## orthorhombic PdNiGe₂ in Pmn2₁
PBE results
lowest optical phonon frequency at Γ (imaginary shown as negative): 81.70 cm^-1

## monoclinic CdZnCl₂Br₂ in Cm
PET-OMAD-S+D3(BJ) (machine-learned potential) results
lowest optical phonon frequency at Γ (imaginary shown as negative): 55.52 cm^-1

## orthorhombic Ni₂GeSi in Pmn2₁
PET-OMat-S (machine-learned potential) results
lowest optical phonon frequency at Γ (imaginary shown as negative): 122.8 cm^-1

## orthorhombic WMo₂Si₆ in C222
PBEsol results
lowest optical phonon frequency at Γ (imaginary shown as negative): 170.0 cm^-1

## Sn3SSe5 in P31m
PET-OMat-S+D3(BJ) (machine-learned potential) results
lowest optical phonon frequency at Γ (imaginary shown as negative): 60.52 cm^-1

## monoclinic IrCoSi₂ in P2₁
PBE results
lowest optical phonon frequency at Γ (imaginary shown as negative): 104.6 cm^-1

## orthorhombic MgHf₂O₅ in Cmcm
PBEsol results
lowest optical phonon frequency at Γ (imaginary shown as negative): 66.37 cm^-1

## TaRuN in P4/nmm
PBE results
lowest optical phonon frequency at Γ (imaginary shown as negative): 60.41 cm^-1

## tetragonal ScInN₂ in P4/mmm
PET-MAD-S 1.6 (machine-learned potential) results
lowest optical phonon frequency at Γ (imaginary shown as negative): 169.8 cm^-1

## rhombohedral MgPbSeTe in R3m
PET-MAD-S 1.6 (machine-learned potential) results
lowest optical phonon frequency at Γ (imaginary shown as negative): 58.42 cm^-1

## orthorhombic Pd₅PtGe₃ in Amm2
MACE-MPA-0 (machine-learned potential) results
lowest optical phonon frequency at Γ (imaginary shown as negative): 53.35 cm^-1

## tetragonal FeCoO₂ in P4/mmm
PBEsol results
remark: not the ground state
lowest optical phonon frequency at Γ (imaginary shown as negative): -145.8 cm^-1

## In2CTe in R3m
PET-OMat-S (machine-learned potential) results
lowest optical phonon frequency at Γ (imaginary shown as negative): 54.50 cm^-1

## trigonal Ga₂AlAsSb₂ in P3m1
SevenNet-l3i5 (machine-learned potential) results
lowest optical phonon frequency at Γ (imaginary shown as negative): 42.52 cm^-1

## tetragonal CoCu₂ in I4/mmm
MEAM (force field) results
lowest optical phonon frequency at Γ (imaginary shown as negative): 146.8 cm^-1

## monoclinic BiSbTe₃ in P2/m
PET-OMat-S+D3(BJ) (machine-learned potential) results
lowest optical phonon frequency at Γ (imaginary shown as negative): 37.31 cm^-1

## orthorhombic PtPdNi₂ in Pmmm
MACE-MPA-0 (machine-learned potential) results
lowest optical phonon frequency at Γ (imaginary shown as negative): 91.03 cm^-1

## orthorhombic TiTaGe₂Si₂ in F222
SevenNet-l3i5 (machine-learned potential) results
lowest optical phonon frequency at Γ (imaginary shown as negative): 125.5 cm^-1

## rhombohedral BiSbSeTe₂ in R3m
PET-OMat-S+D3(BJ) (machine-learned potential) results
lowest optical phonon frequency at Γ (imaginary shown as negative): 46.09 cm^-1